formula & system & functional & remark & result \\
\hline
non-crystalline HfO$_{2}$ with 6.7 surface OH groups per square nanometer & reaction [C8H17S]* + HfCp(NMe2)3 → NMe2* + [C8H17S]Hf(C5H5)(NMe2)2 (HfCp(NMe2)3 = (cyclopentadienyl)tris(dimethylamido)hafnium) at a full inhibitor layer of 1-octanethiol (bound by OctSH + OH* → C8H17S* + H2O; 4.2 per nm²), 1.19 nm² cell & r²SCAN+rVV10 & not checked against measurements; from a constrained structure, not a true saddle; one patch of a glass that a learned potential made & energy of the transition state with respect to the separated reactants 3.45 eV; activation energy from the adsorbed state 4.16 eV \\
W (110), bare & reaction Ru(acac)3 → C15H20O6Ru* + H* (by C-H scission; Ru(acac)3 = tris(acetylacetonato)ruthenium), 1.48 nm² cell & optB88-vdW//r²SCAN+rVV10 & r2SCAN+rVV10 missed its lab check on barriers; a lower path may exist; crowded by its periodic images & energy of the transition state with respect to the separated reactants -4.85 eV \\
bare Ru(0001) & reaction [C4H10O3Si]H* + Hf(NMe2)4 → [C4H10O3Si]Hf(NMe2)3* + HNMe2 (Hf(NMe2)4 = tetrakis(dimethylamido)hafnium) at a full inhibitor layer of butyltrihydroxysilane (bound by Si(nBu)(OH)3 → SiC4H11O3* + ½ H2; 5.1 per nm²), less one molecule per cell,, 1.57 nm² cell & r²SCAN+rVV10 & not checked against measurements; the reference layer relaxed to a lower form & energy of the transition state with respect to the separated reactants 0.41 eV; activation energy from the adsorbed state 1.04 eV \\
dried a-SiO$_{2}$ with strained, exposed Si sites and 1.4 free OH/nm² & reaction [C6H5N]H* + Ru(EtCp)2 → [C6H5N]Ru(EtCp)* + EtCpH (Ru(EtCp)2 = bis(ethylcyclopentadienyl)ruthenium) at a full inhibitor layer of aniline (bound by aniline → C6H6N* + H*; 1.4 per nm²), less one molecule per cell,, 1.45 nm² cell & r²SCAN+rVV10 & not checked against measurements; one patch of a glass that a learned potential made; the slab has a lower form & energy of the transition state with respect to the separated reactants 1.78 eV; reaction energy to the adsorbed products, relative to the separated reactants 0.72 eV; ΔE$_{rxn}$ (separated reactants → separated products) 2.05 eV \\
Cu (111), bare & reaction [C5H4N]* + HfCp2Me2 → Me* + [C5H4N]Hf(C5H5)2Me* (HfCp2Me2 = bis(cyclopentadienyl)dimethylhafnium) at a full inhibitor layer of pyridine (bound by pyridine → C5H4N* + ½ H2; 4.7 per nm²), less one molecule per cell,, 1.48 nm² cell & rev-vdW-DF2//r²SCAN+rVV10 & not checked against measurements; an unconfirmed saddle & energy of the transition state with respect to the separated reactants 2.01 eV; activation energy from the adsorbed state 2.60 eV \\
bare (100) face of TiN & reaction [C5H7N2]* + Mo(CO)6 → [C5H7N2]Mo(CO)5* + CO at a full inhibitor layer of 1,3-dimethylimidazol-2-ylidene (bound by IMe → C5H7N2* + ½ H2; 3.4 per nm²), 1.78 nm² cell & optB88-vdW//r²SCAN+rVV10 & not checked against measurements; from a constrained structure, not a true saddle & energy of the transition state with respect to the separated reactants 2.49 eV \\
disordered RuO2 layer on Ru(0001), with 3.8 OH per nm² (a model of ruthenium's native oxide) & reaction Ru(EtCp)2 → C14H17Ru* + H* (by C-H scission, on the surface's metal atoms; Ru(EtCp)2 = bis(ethylcyclopentadienyl)ruthenium) at a full inhibitor layer of aniline (bound by aniline + OH* → C6H6N* + H2O; 3.8 per nm²), 1.57 nm² cell & rev-vdW-DF2//r²SCAN+rVV10 & not checked against measurements; from a constrained structure, not a true saddle; its electronic state is in doubt; one patch of a glass that a learned potential made; other bonds change too & energy of the transition state with respect to the separated reactants 1.21 eV \\
Mo (110), bare & reaction [C6H6N]* + Si(OH)(OtBu)3 → OH* + [C6H6N]Si(OtBu)3* (Si(OH)(OtBu)3 = tris(tert-butoxy)(hydroxy)silane) at a full inhibitor layer of aniline (bound by aniline → C6H6N* + ½ H2; 2.6 per nm²), 1.54 nm² cell & r²SCAN+rVV10 & not checked against measurements & energy of the transition state with respect to the separated reactants 1.56 eV; activation energy from the adsorbed state 2.56 eV; reaction energy to the adsorbed products, relative to the separated reactants 0.19 eV \\
Co (0001), bare & reaction Mo(PhEt)2 → C16H19Mo* + H* (by C-H scission; Mo(PhEt)2 = bis(ethylbenzene)molybdenum), 1.47 nm² cell & RPBE//r²SCAN+rVV10 & r2SCAN+rVV10 missed its lab check on barriers; a higher saddle may lie on the way; a lower path may exist; a structure isn't fully relaxed & energy of the transition state with respect to the separated reactants 1.71 eV \\
Ge(100)-(2×1) with H-Ge-Ge-H surface dimers (one H per dimer atom) & reaction Ge-H* + Si2H6 → Ge-SiH3* + SiH4, 1.28 nm² cell & ωB97M-V//r²SCAN+rVV10 with a CCSD(T) cluster correction & r2SCAN+rVV10 missed its lab check on barriers; other bonds change too & energy of the transition state with respect to the separated reactants 2.06 eV \\
bare cubic TaN(100), distorted & reaction MoO2Cl2 → MoO2Cl* + Cl* at a full inhibitor layer of (dimethylamino)trimethylsilane (bound by SiMe3(NMe2) → SiC5H14N* + ½ H2; 1.9 per nm²), 1.54 nm² cell & rev-vdW-DF2//r²SCAN+rVV10 & not checked against measurements; an unconfirmed saddle; its electronic state is in doubt; the ideal slab's distortion is peculiar to this cell & energy of the transition state with respect to the separated reactants -4.84 eV; shift of the transition-state energy by the inhibitor, inhibited less uninhibited surface, each at its best site 0.07 eV \\
amorphous Al2O3 with 7.2 OH per nm² & reaction [C2H3O2]* + MoO2(acac)2 → acac* + [C2H3O2]MoO2(acac)* (MoO2(acac)2 = bis(acetylacetonato)dioxomolybdenum) at a full inhibitor layer of acetic acid (bound by AcOH + OH* → C2H3O2* + H2O; 5.4 per nm²), 1.11 nm² cell & ωB97M-V//r²SCAN+rVV10 & not checked against measurements; a higher saddle may lie on the way; from a constrained structure, not a true saddle; one patch of a glass that a learned potential made; the reference layer relaxed to a lower form; the slab has a lower form & energy of the transition state with respect to the separated reactants 1.69 eV \\